With transition-state theory on rev-vdW-DF2//r²SCAN+rVV10, we obtain for bis(ethylbenzene)molybdenum adsorbed on a full inhibitor layer of butanal (bound by butanal → C4H8O*; 0.9 per nm²) on amorphous Si3N4 with surface densities of 4.3 NH2 and 4.3 NH per nm² (1.16 nm² surface unit cell) (remark: not checked against measurements; crowded by its periodic images; one patch of a glass that a learned potential made; the slab has a lower form; with estimated vibrations) an activation energy of non-dissociative desorption at 250 °C (Arrhenius) of 0.83 eV, a log10 of the molecular desorption rate constant in s⁻¹ at 150 °C of 8.6, a log10 of the molecular desorption rate constant in s⁻¹ at 250 °C of 10.5 and a log10 of the molecular desorption rate constant in s⁻¹ at 350 °C of 11.7. Calculations on bis(ethylcyclopentadienyl)ruthenium adsorbed on a full inhibitor layer of HCOOH (bound by HCOOH + OH* → CHO2* + H2O; 4.1 per nm²), less one molecule per cell, on a-SiO2 with a surface OH coverage of 4.1 per nm² (1.45 nm² surface unit cell) with transition-state theory on rev-vdW-DF2//r²SCAN+rVV10 (remark: not checked against measurements; one patch of a glass that a learned potential made; the slab has a lower form; with estimated vibrations) yield an activation energy of non-dissociative desorption at 250 °C (Arrhenius) of 0.64 eV, a log10 of the molecular desorption rate constant in s⁻¹ at 150 °C of 10.6, a log10 of the molecular desorption rate constant in s⁻¹ at 250 °C of 12.1 and a log10 of the molecular desorption rate constant in s⁻¹ at 350 °C of 13.1. With transition-state theory on rev-vdW-DF2//r²SCAN+rVV10, we obtain for MoCl5 adsorbed on a full inhibitor layer of pyrrole (bound by pyrrole + OH* → C4H4N* + H2O; 2.7 per nm²) on a-Al2O3 with a surface OH coverage of 7.2 per nm² (1.11 nm² surface unit cell) (remark: not checked against measurements; one patch of a glass that a learned potential made; the slab has a lower form; with estimated vibrations) an activation energy of non-dissociative desorption at 400 °C (Arrhenius) of 1.14 eV, a log10 of the molecular desorption rate constant in s⁻¹ at 250 °C of 8.4, a log10 of the molecular desorption rate constant in s⁻¹ at 400 °C of 10.9 and a log10 of the molecular desorption rate constant in s⁻¹ at 550 °C of 12.4. Calculations on HfCl4 adsorbed on (0001) surface of ruthenium with all fcc hollow sites occupied by hydrogen atoms (1.01 nm² surface unit cell) with transition-state theory on optB88-vdW//r²SCAN+rVV10 (remark: not checked against measurements; another reaction may be faster) yield an activation energy of non-dissociative desorption at 250 °C (Arrhenius) of 0.43 eV, a log10 of the molecular desorption rate constant in s⁻¹ at 150 °C of 10.9, a log10 of the molecular desorption rate constant in s⁻¹ at 250 °C of 11.9, a log10 of the molecular desorption rate constant in s⁻¹ at 350 °C of 12.6 and a log10 of the molecular desorption rate constant in s⁻¹ at 450 °C of 13.0. With transition-state theory on optB88-vdW//r²SCAN+rVV10, we obtain for tetrakis(dimethylamido)hafnium adsorbed on a full inhibitor layer of trimethoxy(propyl)silane (bound by Si(nPr)(OMe)3 → SiC5H13O2* + CH2O* + ½ H2; 2.0 per nm²), less one molecule per cell, on W(110) (clean surface) (1.48 nm² surface unit cell) (remark: not checked against measurements; the reference layer relaxed to a lower form; with estimated vibrations) an activation energy of non-dissociative desorption at 250 °C (Arrhenius) of 1.97 eV, a log10 of the molecular desorption rate constant in s⁻¹ at 150 °C of 0.2, a log10 of the molecular desorption rate constant in s⁻¹ at 250 °C of 4.7 and a log10 of the molecular desorption rate constant in s⁻¹ at 350 °C of 7.7. Calculations on bis(cyclopentadienyl)dimethylhafnium adsorbed on a full inhibitor layer of aniline (bound by aniline + OH* → C6H6N* + H2O; 4.2 per nm²), less one molecule per cell, on a-HfO2 with a surface OH coverage of 6.7 per nm² (1.19 nm² surface unit cell) with transition-state theory on r²SCAN+rVV10 (remark: not checked against measurements; one patch of a glass that a learned potential made; with estimated vibrations) yield an activation energy of non-dissociative desorption at 250 °C (Arrhenius) of 0.68 eV, a base-10 logarithm of the Arrhenius A factor for non-dissociative desorption in s⁻¹ at 250 °C of 17.8, a log10 of the molecular desorption rate constant in s⁻¹ at 150 °C of 9.7, a log10 of the molecular desorption rate constant in s⁻¹ at 250 °C of 11.2 and a log10 of the molecular desorption rate constant in s⁻¹ at 350 °C of 12.3.